CdRb2O2 in P2/c, monoclinic; r2SCAN meta-GGA; enthalpy of formation -1.19 eV/atom